ScRhZrRuTe2 (R3m); PBEsol; modulus of rigidity: 58 GPa; Young's modulus E: 153 GPa
KNaBa₄C₁₂H₇ (P3m1); r2SCAN; bulk modulus K: 65 GPa
CuB₂₄N₂₄ (P3̄1m); r2SCAN+D4 (remark: the magnetic order is undecided); maximum atomic magnetic moment μ_max: 0.08 μB; μ_0M_s: 0.03 T
Y₂BeO₄ (Pnma); r2SCAN; magnetic moment: 0.0 Bohr magnetons per atom
Pa₂GeO₆ (P1̄), temperature: 300; Boltzmann equation in PET-MAD, on a structure that the potential relaxed and DFT didn't; coherence fraction κC/κL at 300 K (MLIP, BTE): 19.15 %; 4-phonon scattering normalised by total scattering for heat-transporting modes at 300 K (phonon Boltzmann equation, MLFF): 8.9 %; phonon mean free path at 50% cumulative lattice thermal conductivity at 300 K (BTE, machine-learning potential): 11.4 nm; κph(300 K) along a from Boltzmann transport with a machine-learned force field: 1.68 W m-1 K-1; MLIP-BTE κl ∥ b at 300 K: 2.18 W m-1 K-1; c-axis lattice thermal conductivity at 300 K from the Boltzmann transport equation with a machine-learned potential: 2.23 W m-1 K-1
SiO₂ (P2₁2₁2₁); DD-r2SCANH; lowest direct band-to-band transition energy minus band gap in DD-r2SCANH: 0.00 eV
Rb₂Cr₂O₇ (C2/c), (100) surface; RPBE (remark: relaxed again to an a axis 12% longer than its try's); DFT (RPBE) adsorption energy for H*: -0.13 eV
MnCo₄Al₅ (P4/m); r2SCAN; bulk modulus K: 151 GPa
TaMnCu₆ (Fm3̄m), (111) surface; r2SCAN; surface formation energy: 1.5 J/m²
V3Cr3C (Fd-3m); r2SCAN; magnetic moment: 0.0 Bohr magnetons per atom
SiTeS (Cc); HSE06; calculated band gap Eg: 2.4 eV
rock-salt CaTe (Fm-3m), interstitial H; r2SCAN; interstitial hydrogen binding energy: -1.91 eV; lattice volume expansion due to a single hydrogen interstitial: -0.2 Å^3; difference in total cell magnetic moment (with minus without one interstitial H atom): 1 μB
Ca₃GdAgPd₁₁O₁₆ (Cm); r2SCAN, harmonic; softest optical mode frequency at the Γ point (r2SCAN, negative for an unstable mode): 98 cm⁻¹; r2SCAN frequency of the highest-lying Γ phonon before the LO-TO correction: 584 cm⁻¹; r2SCAN minimum phonon frequency ω_min over cell-doubling modes (< 0 if imaginary): 57 cm⁻¹; largest imaginary phonon frequency (r2SCAN, given as negative, 0 if none): 0 cm⁻¹; ω_max (r2SCAN): 590 cm⁻¹; centre of gravity of the r²SCAN vibrational density of states: 311 cm⁻¹
beta-Nb₂N, (101̄0) surface; r2SCAN; surface formation energy: 2.9 J/m²
BaSr₂Mg₂Cu₂P₄ (P3̄m1); HSE06; calculated band gap Eg: 0.7 eV
Pd₂Ti₄N₃ (P3̄m1), (0001) surface; r2SCAN; surface formation energy: 1.1 J/m²